First-principles data

polar orthorhombic hafnium(IV) oxide (Pca21), Si at the Hf position, net spin 1 μB at charge +1 and 0 μB at charge 0
functional: DFT (r2SCAN)
remark: this method missed its lab check
E(+/0) - E_VBM: 0.28 eV
E_CBM - E(+/0): 4.65 eV

luzonite Ga3AlAs4 (P-43m), K on Al's site, an ordered alloy
functional: DD-RSH-CAM
remark: a charge may not be stable
E(-/2-) - E_VBM: 0.87 eV
E_CBM - E(-/2-): 1.02 eV

4H-carborundum, B at the C position paired with Cl at the C position, in its lowest form at each charge
functional: DFT (r2SCAN)
remark: not checked against measurements
E(2+/+) - E_VBM: 1.63 eV
rate of change with pressure of ET − EV for the (+2/+1) level: 5 meV/GPa
pressure coefficient of EC − ε(+2/+1): -2 meV/GPa

Si (elemental silicon), Al on a lattice site paired with a Ni interstitial, net spin 1 μB at charge 0 and 0 μB at charge -1
functional: hybrid DFT (HSE06)
E(0/-) - E_VBM: 0.72 eV
E_CBM - E(0/-): 0.42 eV

diamond (carbon), Al on a lattice site paired with S on a lattice site, in its lowest form at each charge
functional: hybrid DFT (HSE06)
E(+/0) - E_VBM: 3.99 eV
rate of change with pressure of ET − EV for the (+1/0) level: 9 meV/GPa
pressure coefficient of EC − ε(+1/0): -4 meV/GPa

InP (indium monophosphide), P-on-In antisite paired with Si at the In position, in its lowest form at each charge
functional: DFT (r2SCAN)
E(2+/+) - E_VBM: 0.28 eV
rate of change with pressure of ET − EV for the (+2/+1) level: -8 meV/GPa
pressure coefficient of EC − ε(+2/+1): 94 meV/GPa

β-Si3N4 (P63/m), Al on Si's site next to a vacancy of N, on the N site with 3 Si neighbours at a mean 1.73 Å, net spin 1 μB at charge +1 and 0 μB at charge 0
functional: HISS
remark: one charge is never the lowest (negative U); this method missed its lab check
E(+/0) - E_VBM: 1.12 eV
E_CBM - E(+/0): 5.51 eV

ordered In0.25Al0.75P (P-43m), Cu at the Al position, an ordered alloy
functional: hybrid DFT (HSE06)
remark: less sure for a partly filled d or f shell; the host's gap may be too narrow; this method missed its lab check
E(0/-) - E_VBM: 0.60 eV
E_CBM - E(0/-): 1.80 eV
E(-/2-) - E_VBM: 1.27 eV
E_CBM - E(-/2-): 1.13 eV

interstitial Mo in amorphous Na2Si2O5, mean over cells' lowest sites
functional: PBEsol on r2SCAN geometries
remark: not checked against measurements; a learned potential made the glass; this method may prefer other sites
E(+/0) - E_VBM: 2.48 eV

hexagonal lanthanum sesquioxide, Ta interstitial
functional: r2SCAN with HSE06 band edges
remark: a lower state may be missing; spin-orbit coupling matters here, and is left out; less sure for a partly filled d or f shell; r2SCAN misplaces the host's 4f levels; the host's gap may be too narrow
E(+/0) - E_VBM: 4.15 eV
E_CBM - E(+/0): 1.14 eV
E(0/-) - E_VBM: 4.59 eV
E_CBM - E(0/-): 0.70 eV

ordered Ga0.75Al0.25P (P-43m), Ta at the Ga position, an ordered alloy
functional: DD-RSH-CAM
remark: spin-orbit coupling matters here, and is left out; less sure for a partly filled d or f shell
E(2+/+) - E_VBM: 0.47 eV
E_CBM - E(2+/+): 1.91 eV
E(+/0) - E_VBM: 1.05 eV
E_CBM - E(+/0): 1.33 eV

hafnon (hafnium(IV) silicate), W at the Hf position
functional: r2SCAN with HSE06 band edges
remark: spin-orbit coupling matters here, and is left out; less sure for a partly filled d or f shell; the host's gap may be too narrow
E(2+/+) - E_VBM: 2.66 eV
E_CBM - E(2+/+): 4.58 eV
E(+/0) - E_VBM: 3.97 eV
E_CBM - E(+/0): 3.28 eV
E(0/-) - E_VBM: 5.33 eV
E_CBM - E(0/-): 1.92 eV

Se interstitial impurity inside a free-standing trigonal-prismatic (2H) WSe2 monolayer
functional: hybrid DFT (HSE06)
remark: the same atoms are lower as another defect; such values missed their lab check
E(+/0) - E_VBM: 0.69 eV

zircon (ZrSiO4), Ga at the Si position
functional: hybrid DFT (HSE06)
remark: the carriers may be the host's own; a charge may not be stable; the host's gap may be too narrow; not checked against measurements
E(+/0) - E_VBM: 0.32 eV
E_CBM - E(+/0): 6.14 eV

rock-salt PbSe (Fm-3m), interstitial W
functional: r2SCAN+rVV10 with HSE06 band edges
remark: a lower state may be missing; spin-orbit coupling matters here, and is left out; less sure for a partly filled d or f shell; this method missed its lab check
E(4+/3+) - E_VBM: 0.55 eV
E_CBM - E(4+/3+): 0.17 eV

α-aluminum(III) oxide, La at the Al position paired with Zn at the Al position, in its lowest form at each charge
functional: hybrid DFT (HSE06)
remark: not checked against measurements
E(0/-) - E_VBM: 1.67 eV
rate of change with pressure of ET − EV for the (0/-1) level: 4 meV/GPa
pressure coefficient of EC − ε(0/-1): 47 meV/GPa